Computed values

[r²SCAN+rVV10] BPSG oxide with atomic ratios B/Si = 3/14 and P/Si = 2/14 (simulation cell Si₂₈B₆P₄O₇₅), reaction Si-O + HCl → Si-Cl + H-O of one molecule with one Si-O bond, pre-reaction complex at a representative 1.6 Å Si–O bond, attacked Si coordinated by 4 O, leaving O by 2 Si at 138° to that bond (remark: the glass is a bond-switching model): internuclear distance r between the attacked silicon and the leaving oxygen = 1.60 angstrom, separation between the Si under attack and the incoming molecule's Cl = 4.68 angstrom, distance between the attacking molecule's chlorine and the transferring hydrogen = 1.30 angstrom, distance between the leaving-group oxygen and the transferring hydrogen = 4.62 angstrom